First-principles data

* strontium niobium tin oxide (Sr₂NbSnO₆) in P4/mmm, No. 123, external pressure of 6 GPa: PBEsol+SOC density of states within about 0.2 eV of the Fermi level 0.386 states/eV per atom
* RuRhTi2 in P4/mmm: DFT (r2SCAN) density of states within about 0.2 eV of the Fermi level 0.699 states/eV per atom, mean Fermi velocity 4.089 10⁵ m/s
* GeSiCSn in P4̄m2, No. 115: DFT-PBE density of states within about 0.2 eV of the Fermi level 0.214 states/eV per atom
* CaCuP in P63/mmc, +1% biaxial strain in the (0001) plane: vdW-DF-cx density of states within about 0.2 eV of the Fermi level 0.116 states/eV per atom
* TaHf₄C₂N₃ in R3̄m, No. 166, (0001) biaxial strain, ε = +1.6%: DFT (LDA) density of states within about 0.2 eV of the Fermi level 0.280 states/eV per atom, energy relative to the unstrained cell 9.464 meV/atom, mean in-plane stress, positive in tension 8.430 GPa
* PtCoGeSi in Pmc21, -4.5% uniaxial strain along [100]: DFT-PBE density of states within about 0.2 eV of the Fermi level 0.310 states/eV per atom, energy relative to the unstrained cell 8.943 meV/atom, uniaxial stress, positive in tension -4.025 GPa
* Ga₂NP in P3m1, No. 156, (0001) biaxial strain, ε = -1.5%: PBE+D4 density of states within about 0.2 eV of the Fermi level 0.088 states/eV per atom, energy relative to the unstrained cell 5.261 meV/atom, mean in-plane stress, positive in tension -3.630 GPa
* WC-type NbN in P-6m2, -1.2% biaxial strain in the (10-10) plane: DFT (LDA) density of states within about 0.2 eV of the Fermi level 0.126 states/eV per atom
* platinum nickel phosphide (Pt₃Ni₃P₂) in P4̄m2, No. 115: DFT (LDA) density of states within about 0.2 eV of the Fermi level 0.858 states/eV per atom
* L12 MgAg₃: DFT (r2SCAN) density of states within about 0.2 eV of the Fermi level 0.272 states/eV per atom, mean Fermi velocity 13.50 10⁵ m/s
* rock salt LaTe: WC density of states within about 0.2 eV of the Fermi level 0.678 states/eV per atom, mean Fermi velocity 6.565 10⁵ m/s
* NaCl-type LaP: MS2 (remark: doubtful) density of states within about 0.2 eV of the Fermi level 0.046 states/eV per atom